First-principles data

Task: estimate the rev-vdW-DF2 result for the reaction Ru(EtCp)(dmpd)* → Ru(cyclo[C(CHCH3)CHCHCHCH])(dmpd)* + H* on Ru(0001) (dmpd: 2,4-dimethylpentadienyl) (remark: this method missed its lab check).
Answer: transition-state energy referenced to the vapour-phase reactant -1.19 eV

Q: What does RPBE//rev-vdW-DF2 give for CH3OH* dissociation to CH2OH* and H* on the Mo(110) surface at a Cp precoverage of 2.3 nm⁻² (surface cell area 1.75 nm²) (remark: any barrier to entering the layer is left out)?
A: The transition-state energy referenced to the vapour-phase reactant is 1.07 eV.